Formula & Functional & Remark & log10 of the forward rate coefficient in s⁻¹ at 200 °C & log10 of the forward rate coefficient in s⁻¹ at 300 °C & log10 of the forward rate coefficient in s⁻¹ at 400 °C & log10 of the site-normalized backward rate constant in s⁻¹ at unit coverages, 300 °C \\
\hline
elementary step CH$_{3}$NH* + * → CH$_{2}$NH* + H* on Ru(10-15) & harmonic transition-state theory on optB88-vdW//rev-vdW-DF2 & the same calculation in rev-vdW-DF2 missed its lab check on barriers & 7.5 & 8.4 & 9.1 & 6.7 \\
elementary step cyclo[C(CHCH)CHCHCHCHCH]* → cyclo[C(CCH)CHCHCHCHCH]* + H* on the Mo(110) surface & harmonic transition-state theory on r²SCAN+rVV10//rev-vdW-DF2 & the same calculation in rev-vdW-DF2 missed its lab check on barriers & 9.4 & 10.1 & 10.6 & 2.5 \\